First-principles data

Task: estimate the r²SCAN result for Ni substituting for Pd (next to 12 Pd) in TiPd7 (C2/m) (1 in 28).
Answer: density of electronic states g(E) within roughly 0.4 eV on either side of the Fermi level 0.820 states/eV per atom, near-EF spin polarization -4.97 %, total spin moment ms of the cell 1.309 μ_B and max. atomic spin moment ms 1.126 μ_B

Q: What does PET-OMat-S (machine-learned potential) give for Ir3Co4 (I4/mmm)?
A: The C44 is 182.7 GPa, the isotropic Poisson ratio (VRH) is 0.233, the longitudinal wave speed cL in a polycrystal is 5.102 km s⁻¹, the S-wave velocity of the polycrystalline material is 3.010 km s⁻¹ and the ΘD (elastic) is 427.2 K.

Task: estimate the MACE-MPA-0 (machine-learned potential) result for HfTi2Se (Cmcm).
Answer: heat of formation -0.62 eV per atom

Q: What does MS1 give for Hf2WTiO8 (Imm2)?
A: The magnetization M is 0.17 μ_B/atom.